Computed values

We ran HSE06 on orthorhombic B₂MgN₄Na₂Zn (C222) (remark: doubtful: it includes the strain energy of another functional's geometry) and found that its NaMgBN₂–NaZnBN₂ mixing energy (I4̄m2 endmembers as reference) is 0.005 meV per atom.